Computed values

## Zn₂SiO₄ (#65)
r²SCAN results
formation energy per atom: -2.06 eV per atom
expt.: Zn2SiO4 (willemite, R-3): formation enthalpy -1645 kJ/mol (298 K)

## Pb₄SnS₅ (#12)
PBEsol results
formation energy per atom: -0.54 eV per atom

## ordered NaGa₀.₅Al₀.₅O₂ (#82)
LDA results
formation energy per atom: -2.52 eV per atom

## Sn₂SiC (#156)
optPBE-vdW results
formation energy per atom: 0.45 eV per atom

## Cs₂ZrBr₅I (#107)
HSE06 results
formation energy per atom: -1.83 eV per atom

## ordered HfIn₀.₅Ga₀.₅ (#123)
PBEsol results
formation energy per atom: -0.35 eV per atom

## ZrNbVN₃ (#8)
LDA results
remark: doubtful: it includes the strain energy of another functional's geometry
formation energy per atom: -1.51 eV per atom

## K₂ZnO₂ (#139)
PBEsol+D3(BJ) results
formation energy per atom: -1.50 eV per atom

## Cs₂TeCl₄Br₂ (#139)
PET-OMat-S+D3(BJ) (machine-learned potential) results
formation energy per atom: -1.56 eV per atom

## LiYSe₂ (#141)
r²SCAN results
formation energy per atom: -1.97 eV per atom

## VTiTaO₆ (#102)
r2SCAN+rVV10 results
remark: doubtful: it includes the strain energy of another functional's geometry
formation energy per atom: -3.12 eV per atom

## WAl₂Cu (#123)
HSE06 results
remark: doubtful: it includes the strain energy of another functional's geometry
formation energy per atom: 0.01 eV per atom

## TaAu (Cmme)
PBEsol results
formation energy per atom: -0.12 eV per atom

## ZnScSe₂ (#123)
PBEsol results
formation energy per atom: -1.06 eV per atom

## Ta2VN3 (Ima2)
optB88-vdW results
remark: doubtful: it includes the strain energy of another functional's geometry
formation energy per atom: -1.27 eV per atom

## CrSi₂ (#70)
r2SCAN+rVV10 results
formation energy per atom: -0.24 eV per atom
expt.: CrSi2 (P6222): formation enthalpy -0.289 eV/atom (298 K, Knudsen effusion mass spectrometry)